First-principles data

[HSE] Pca2₁ ZrO2 with Ca on 3.12% and W on 3.12% of the cation sites, 0 GPa, Zr30CaWO64 quasirandom supercell, single configuration, single domain, 1-axis on the long axis, 3-axis on the polarization vector as defined from cubic fluorite (remark: not checked against measurements): piezoelectric coefficient e33 = -1.66 C/m², piezoelectric coefficient e31 = -2.77 C/m², piezoelectric coefficient e32 = -2.01 C/m², piezoelectric coefficient e15 = -0.42 C/m², piezoelectric coefficient e24 = 0.62 C/m²
[rev-vdW-DF2] reaction Ru(chd)(CO)* → Ru(chd)* + CO* on Ru(10-11), chd: 1,3-cyclohexadiene (remark: the barrier may be far too high, as the path may not begin at the reactant's lowest pose): imaginary frequency of the transition state (magnitude, rigid slab) = 48 1/cm, net QTAIM charge on the adsorbate in the transition state = -0.52 e, ZPE(TS) − ZPE(reactant state) = 0.01 eV
[PBEsol on r2SCAN geometries] Si substituting for W in amorphous W64B20N16, site average (remark: not checked against measurements; a learned potential made the glass): E_sub with μ_Si and μ_W set to the bulk elements = 0.28 eV
[PBEsol on HSE06 geometries] zinc-blende GaP [F-43m], Pd on Ga's site, charge 0, spin 3/2, about Td symmetry, nucleus: Ga with 4 P at 2.36 to 2.37 Å, 3.84 Å from the atom with the most spin, mean of 12 alike (remark: the ground state is unsure; the isotropic part lacks core polarization): gallium-69 contact hyperfine constant = 10.9 MHz, axial hyperfine coupling constant b of ⁶⁹Ga (with A∥ = a + 2b) = 1.80 MHz
[r2SCAN+rVV10] polar orthorhombic (Pca21) ZrO2 with Ba on 3.12% of the cation sites and W on 3.12% of the cation sites, stress-free, one quasi-random Zr30BaWO64 cell: mean strain-clamped static permittivity, electronic plus ionic = 27.6, static dielectric constant along the long a axis at fixed strain = 23.0, ε_22^S (static) = 30.1, low-frequency dielectric constant along [001], the polar axis, at constant strain = 29.7
[HSE06 ΔSCF] Hf0.5Zr0.5O2/SiO2 on Si(001), Si atom (bonded to 3 O at 1.62 to 1.65 Å and 1 Si at 2.42 Å; 1.6 Å from the defect's centre; 2.6 Å into the amorphous SiO2 from the Si/SiO2 interface at the channel's lower face) at an O vacancy (charge 0; 2.3 Å into the amorphous SiO2 from the SiO2/Hf0.5Zr0.5O2 interface nearest the channel's lower face) in a stack (remark: atoms' shifts narrowly missed their lab check; one small model of the interface; includes a wider rearrangement of the stack; the frozen core made Si's shifts 12% too large in test molecules; includes this model's interface dipole): silicon 2p core-electron binding energy relative to its average inside the Si with the defect absent = 2.94 eV
[HISS] an O vacancy with 2 N in place of 2 O beside it near the interface of Al2O3 on Si(001), 0.2 Å into the amorphous Al2O3 from interface 1, the upper (001) face of Si against Al2O3 (remark: one site in one model; its rebonding leaves an atom further out short of a bond; the same calculation in HSE06 missed its lab check): E_t − E_v (+2/+1), Si = 0.16 eV
[HSE06 ΔSCF on r2SCAN geometries] 4H-silicon carbide, carbon-site sulfur adjacent to a hydrogen interstitial defect (S_C–H_i), 4H polytype, charge +1, on the C site with 4 Si at 1.89 Å, atom: S with 4 Si at 2.17 to 2.34 Å, part of the defect (remark: such values missed their lab check, which had only other elements): S 2p binding energy minus that of sulfur substituting for carbon in charge state +2 = -0.83 eV
[r²SCAN] Si_C substitutional defect near the SiO2-on-4H-SiC polar-face interfaces (model 3), SiO2/4H-SiC(000-1) (C face) interface 2, site in the 4H-SiC 3.0 Å from the interface, 4 Si neighbours (remark: one site in one model; the same calculation in HSE06 missed its lab check): effective electron correlation energy, U_eff, of the defect in charge state 0 = 2.53 eV
[PBE0-D3(BJ)//ωB97X-D3(BJ)] gaseous MgCl(NEtMe), name: chloro(ethylmethylamido)magnesium (remark: not checked against measurements): vertical IE = 7.58 eV, adiabatic IP = 7.33 eV, electron affinity (adiabatic) = 0.76 eV, VDE of the anion = 1.59 eV
[HSE] Cl on O's site in amorphous Ga2O3, at an O site originally bonded to Ga at 1.81 Å, Ga at 1.89 Å, Ga at 1.90 Å (remark: a learned potential made the glass; not checked against measurements; one site in one model; includes a lasting rearrangement of the glass): V_O filling energy per ½Cl2 (charge 0 vacant, +1 occupied, ε_F at the CBM, negative if energy is released) = -0.35 eV
[PBEsol ΔSCF on r2SCAN+rVV10 geometries] aminated m-HfO2(001) surface with bridging NH2 and bridging OH coverages of 3.8 and 3.8 nm⁻², respectively, F atom (bonded to N of the surface) of reacted F2 (split into F (on N) and F (on Hf)), θ = 0.95 nm⁻² (remark: its lab check passed, but had no case like this; the surface is metastable, as it has a lower form; other products may be lower; less sure, as electrons probably drifted into a level that the hole pulls down): BE(F 1s) relative to E_vac of the surface prior to adsorption (single-line experimental calibration) = 691.42 eV
[HSE] zinc-blende gallium arsenide [No. 216], gallium-site manganese (Mn_Ga), charge -1, spin 5/2, about Td symmetry, nucleus: As with 4 Ga at 2.45 to 2.46 Å, 10.13 Å from the atom with the most spin, mean of 12 alike: arsenic-75 quadrupolar coupling constant C_Q = -3.28 MHz, nuclear quadrupole coupling asymmetry η = 0.23, ∫(ρ↑ − ρ↓) dV over the atom's Voronoi cell = 0.001 electrons
[transition-state theory with Eckart tunneling on r2SCAN-D4//ωB97X-D3(BJ)] Hf(CH3O)4 + HI → Hf(CH3O)3I + CH3OH (gas-phase protonolysis) (remark: the same calculation in ωB97M-V missed its lab check on rates; overstated, as the saddle lies below the reactants): log₁₀ of the rate coefficient in cm³ molecule⁻¹ s⁻¹ at 100 °C in the high-pressure limit = -11.1, log₁₀ of the rate coefficient in cm³ molecule⁻¹ s⁻¹ at 200 °C in the high-pressure limit = -11.5, log₁₀ of the rate coefficient in cm³ molecule⁻¹ s⁻¹ at 300 °C in the high-pressure limit = -11.8, log₁₀ of the rate coefficient in cm³ molecule⁻¹ s⁻¹ at 400 °C in the high-pressure limit = -11.9
[ωB97X-D3(BJ)] Co(CH2CHCH2)(CO)3 + (CH3)2NNH2 → Co(CH3N(CH3)NH)(CO)3 + CH3CHCH2 (protonolysis, gas phase): length of the new cobalt–nitrogen bond in the first reaction product = 1.92 Å, Mayer bond order between the newly bonded Co and N atoms in the first product = 1.29, charge on Co in the first product from Hirshfeld population analysis = -0.03 e, distance between the newly bonded H and C atoms in the second product = 1.10 Å, Mayer bond order between the newly bonded H and C atoms in the second product = 0.96
[HSE] O vacancy with added H near the amorphous HfO2/amorphous Al2O3 interface, in the amorphous Al2O3, 0.9 Å away from interface 1 (remark: one site in one model; not checked against measurements): detachment energy of hydrogen as a free atom, with the charge state staying at +1 = 3.89 eV, detachment energy of hydrogen as a free atom, with the charge state staying at 0 = 2.24 eV